{"compound": "Sr3CrN3", "space_group": "P63/m", "method": "r2SCAN meta-GGA", "Sr 4d partial density of states at the Fermi level per eV per Sr atom": 0.16, "Cr 3d partial density of states at the Fermi level per eV per Cr atom": 0.17, "N 2p partial density of states at the Fermi level per eV per N atom": 0.021}
{"compound": "RbAgAl2I8", "space_group": "P-3", "method": "r2SCAN+rVV10", "number of electrons in occupied 4p states per Rb atom": 6.0, "occupied Rb 4p band center relative to the valence band maximum [eV]": -10.51, "number of electrons in occupied 4d states per Ag atom": 9.9, "occupied Ag 4d band center relative to the valence band maximum [eV]": -2.61, "number of electrons in occupied 3p states per Al atom": 1.8, "number of electrons in occupied 5p states per I atom": 5.3}